Simulation summary

Crystal  Symmetry  Case  Theory  Remark  Formation enthalpy [eV atom⁻¹]
K2PbSn2Se4  C2/m, monoclinic  -  r2SCAN meta-GGA  -  -0.83
CaNiPN  P4/nmm, tetragonal  -  r²SCAN+rVV10  -  -1.14
In4Se3S  Pm, monoclinic  -  DFT-LDA  doubtful: it includes the strain energy of another functional's geometry  -0.52
Sn3Pb  I-42d, tetragonal  -  r2SCAN meta-GGA  -  0.12
Au5Al  P-62m, hexagonal  -  r2SCAN meta-GGA  doubtful: it includes the strain energy of another functional's geometry  -0.13
BiSbSTe2  Cm, monoclinic  ultrathin sheet, 1 layer  PET-OMAD-S+D3(BJ) (machine-learned potential)  -  -0.10
Hf2Al  P63/mmc, hexagonal  -  PET-OMAD-S (machine-learned potential)  -  -0.29
Cd2ZnS2Te  P3m1, trigonal  -  PET-OMAD-S+D3(BJ) (machine-learned potential)  -  -0.49
ScW  P4/nmm, tetragonal  -  SG4  doubtful: it includes the strain energy of another functional's geometry  0.13
Cd2V2O7  C2/m  -  DFT-LDA  -  -2.13
La3NbO7  Cmcm  -  HSE06 hybrid DFT  -  -3.49
Ga7AlP4As4  R3m, rhombohedral  -  DFT (PBEsol)  -  -0.37